| compound | symmetry | method | result |
|---|---|---|---|
| trigonal AlSiP | No. 156 | WC | volume 21 Å³ per atom |
| rock salt CdSe | - | optB86b-vdW | density of states within about 0.2 eV of the Fermi level 0.333 states/eV per atom; mean Fermi velocity 3.978 10⁵ m/s |